Simulation summary

- Cu$_{2}$GeSTe$_{3}$Zn [No. 8], uniaxial [010] strain of +2.4%: DFT-PBEsol calculated energy band gap 0.00 eV
- ordered PtSe$_{0.5}$S$_{0.5}$ [No. 69], uniaxial [100] strain of -1.5%: DD-r2SCANH calculated energy band gap 0.96 eV
- AlCMoTa [No. 186]: HISS+SOC calculated energy band gap 0.00 eV
- Cd$_{6}$MgSe$_{6}$Te [No. 160]: HISS calculated energy band gap 1.75 eV
- BaMnSb [No. 129]: PBEsol+DMFT (remark: not the ground state) calculated energy band gap 0.00 eV
- CdPb$_{2}$SnTe$_{4}$ [No. 166]: rSCAN calculated energy band gap 0.32 eV
- AuSr$_{2}$ [No. 64]: DFT (LDA) calculated energy band gap 0.00 eV
- Ag$_{2}$HfTe$_{4}$Zn [No. 82]: B3LYP calculated energy band gap 1.99 eV